When MgO (Fm-3m) is measured, the electronic permittivity is 3 (square of refractive index).
Task: estimate the r²SCAN with independent particles and G0W0's gap result for B1 MgO (gap: G0W0, wavelength: 589, thickness: 500).
Answer: polarization anisotropy of the absorption onset 0.00 eV, optical absorption coefficient α at 589 nm 0.00 per μm, theoretical maximum solar cell efficiency for a film 500 nm thick 0.0 %, ε∞ (IPA) 2.65 and Abbe number (νd) 91.3

Q: What does r²SCAN+rVV10 with independent particles and HSE06's gap give for barite-type BaSeO4 (gap: HSE06, wavelength: 589, thickness: 500)?
A: The polarization anisotropy of the absorption onset is 0.22 eV, the optical absorption coefficient α at 589 nm is 0.00 per μm, the theoretical maximum solar cell efficiency for a film 500 nm thick is 0.0 %, the ε∞ (IPA) is 3.06 and the Abbe number (νd) is 59.1.

Task: estimate the r²SCAN with independent particles and HSE06's gap result for SrNb2O6 in P21/c (gap: HSE06, wavelength: 589, thickness: 500).
Answer: polarization anisotropy of the absorption onset 0.28 eV, optical absorption coefficient α at 589 nm 0.00 per μm, theoretical maximum solar cell efficiency for a film 500 nm thick 0.0 %, ε∞ (IPA) 4.55 and Abbe number (νd) 25.9

Task: estimate the r²SCAN with independent particles and HSE06's gap result for Ba3Ga2O6 in I4/mmm, tetragonal (gap: HSE06, wavelength: 589, thickness: 500).
Answer: polarization anisotropy of the absorption onset 0.40 eV, optical absorption coefficient α at 589 nm 0.00 per μm, theoretical maximum solar cell efficiency for a film 500 nm thick 3.7 % and ε∞ (IPA) 3.93

Task: estimate the r²SCAN+rVV10 with independent particles and HSE06's gap result for Rb2LiPO4 in Cmc2_1, orthorhombic (gap: HSE06, wavelength: 589, thickness: 500).
Answer: polarization anisotropy of the absorption onset 0.13 eV, optical absorption coefficient α at 589 nm 0.00 per μm, theoretical maximum solar cell efficiency for a film 500 nm thick 0.0 %, ε∞ (IPA) 2.50 and Abbe number (νd) 77.2

Task: estimate the r²SCAN with independent particles and HSE06's gap result for Al2MoO6 in P4_2/mnm, tetragonal (gap: HSE06, wavelength: 589, thickness: 500).
Answer: polarization anisotropy of the absorption onset 0.38 eV, optical absorption coefficient α at 589 nm 0.00 per μm, theoretical maximum solar cell efficiency for a film 500 nm thick 3.2 % and ε∞ (IPA) 5.34

Q: What does r²SCAN+U with independent particles and HSE06's gap give for α-MnB2O4 (gap: HSE06, wavelength: 589, thickness: 500)?
A: The polarization anisotropy of the absorption onset is 0.05 eV, the optical absorption coefficient α at 589 nm is 0.00 per μm, the theoretical maximum solar cell efficiency for a film 500 nm thick is 0.0 %, the ε∞ (IPA) is 3.09 and the Abbe number (νd) is 74.7.

Q: What does r²SCAN with independent particles and HSE06's gap give for Mg2ZnS3 in Cmc2_1, orthorhombic (gap: HSE06, wavelength: 589, thickness: 500)?
A: The polarization anisotropy of the absorption onset is 0.07 eV, the optical absorption coefficient α at 589 nm is 0.00 per μm, the theoretical maximum solar cell efficiency for a film 500 nm thick is 0.0 %, the ε∞ (IPA) is 4.26 and the Abbe number (νd) is 23.1.